Calculated properties

[r²SCAN molecular dynamics] initially clean Al(110) surface with F at a coverage of 1.1 × 10¹⁴ cm⁻², recoil ejection of F from the surface, outermost F atom with 1 F-Al bond to the surface, recoil along the outward surface normal, 0.90 nm² cell, 0 K (remark: not checked against measurements; the fragment may still share charge with the slab where its flight was stopped): outward kinetic energy left to the F once it has escaped (estimated after a recoil of 6.581 eV) = 0.03 eV
[r²SCAN molecular dynamics] fluorinated bixbyite In₂O₃(111) (3.4 bridging F nm⁻²), recoil ejection of F from the surface, PKA: outermost F with 2 F–In bonds to the surface, direction: outward normal, cell: 1.78 nm², temperature: 0 K (remark: not checked against measurements): outward kinetic energy left to the F once it has escaped (estimated after a recoil of 7.572 eV) = 2.41 eV